When YMgGe (P-62m) is calculated with Meep, on r2SCAN, the wire-grid extinction ratio at 365 nm is 33.2 dB and the wire-grid transmittance at 365 nm is 66 %. When ordered WGe0.5Si1.5 (P4mm) is calculated with Meep, on r2SCAN, the wire-grid extinction ratio at 365 nm is 51.7 dB and the wire-grid transmittance at 365 nm is 53 %. We ran Meep, on r2SCAN with the gap of HSE06 on DySb3Se6 (P21/m) and found that its wire-grid extinction ratio at 365 nm is 44.8 dB and its wire-grid transmittance at 365 nm is 61 %. When orthorhombic palladium diselenide (gap: HSE06, wavelength: 365, period: 100, width: 30, height: 150) is calculated with Meep, on r2SCAN, the wire-grid extinction ratio at 365 nm is 26.0 dB and the wire-grid transmittance at 365 nm is 65 %.